| formula | symmetry | method | reflectivity (450 nm) [%] | reflectivity (550 nm) [%] | reflectivity (633 nm) [%] | reflectivity (650 nm) [%] |
|---|---|---|---|---|---|---|
| HfP (hafnium phosphide) | R3m | DFT-r2SCAN | 41 | 50 | 52 | 52 |
| V6Mo5Sb | Immm | DFT-r2SCAN | 58 | 57 | 60 | 60 |